First-principles data

stepped silicon (001)-(2×1) surface, nonrebonded SB edge structure, all other surface sites capped by H, reaction SiH3* + H* → SiH2* + H2(g) (elimination from an adsorbed fragment; the group's H leaves with the other site's H) at two neighbouring atoms of a step's edge (Si-SiH3 and Si-H), A = 4.73 nm² per surface cell by transition-state theory on rev-vdW-DF2//r²SCAN+rVV10 (remark: not checked against measurements) → common logarithm of the reaction rate constant over the barrier (s⁻¹) at T = 400 °C -4.5, common logarithm of the reaction rate constant over the barrier (s⁻¹) at T = 600 °C -0.4, common logarithm of the reaction rate constant over the barrier (s⁻¹) at T = 800 °C 2.1, common logarithm of the reaction rate constant over the barrier (s⁻¹) at T = 1000 °C 3.9
hcp Ru by r²SCAN + Boltzmann transport → phonon-limited electrical resistivity along a at 673 K 17.1 μΩ cm, c-axis phonon-limited resistivity at 673 K 13.1 μΩ cm, average electrical resistivity over crystal directions at 673 K, phonon scattering only 15.5 μΩ cm
amorphous Ga-Zn-O with Ga:Zn = 1:1, random atom, non-defective by r²SCAN ΔSCF (remark: not checked against measurements; a learned potential made the glass) → ΔBE(Zn 2p) relative to the Zn mean in the defect-free film (min of 4 sites) -0.53 eV, ΔBE(Zn 2p) relative to the Zn mean in the defect-free film (max of 4 sites) 0.32 eV, 1σ spread of the Zn 2p core-level binding-energy shift over 4 sites 0.37 eV
cubic Mo (space group No. 229), freestanding 0.73-nm-thick (111)-oriented thin film, slab of 8 atomic layers, ordered H adlayer (5.8 atoms/nm²) on the top surface, 300 K, transport along [10-1] by RPBE on rescaled r²SCAN geometries (remark: not checked against measurements) → Sharvin conductance per width G_Sh/W at a Fermi-level offset of -0.2 eV 5.77 G₀/nm, Sharvin conductance per width G_Sh/W at a Fermi-level offset of -0.1 eV 5.57 G₀/nm, Sharvin conductance per width G_Sh/W at a Fermi-level offset of +0.1 eV 4.84 G₀/nm, Sharvin conductance per width G_Sh/W at a Fermi-level offset of +0.2 eV 4.04 G₀/nm
reaction SiClF* → SiF* + Cl* on IrSi(011) by non-spin-polarized r²SCAN+rVV10//rev-vdW-DF2 (remark: the same calculation in rev-vdW-DF2 missed its lab check; these minima needn't be the lowest) → forward barrier height from the neighboring reactant-side minimum to the saddle point 0.448 eV, transition-state energy relative to the local minimum just after it on the reaction path 0.463 eV
atomic nitrogen adsorbed as a layer on Ni/Si-terminated NiSi(111), in-plane cell area 1.16 nm² by rev-vdW-DF2 → WF at 0.9 per nm² 4.99 eV, mean Bader charge per adsorbate at 0.9 per nm² -2.14 e, WF at 3.5 per nm² 4.94 eV, mean Bader charge per adsorbate at 3.5 per nm² -2.07 e
surface reaction SiHI2* → SiHI* + I* on the Ni-terminated δ-Ni2Si(100) surface (axes b < a < c) by RPBE//rev-vdW-DF2 (remark: no saddle was found on the path; further bonds break past the saddle) → forward barrier on the proposed reaction coordinate, measured from the adsorbed reactant 0.00 eV
atomic Rh adsorbed on Rh(111) precovered with 9.9 AlCl per nm², in-plane cell area 1.01 nm² by rev-vdW-DF2 (remark: this method missed its lab check on clean surfaces) → formation energy with solid elemental Rh as reference 0.46 eV, change in adsorbate binding energy from the clean surface (positive = weakened, negative = strengthened) -1.09 eV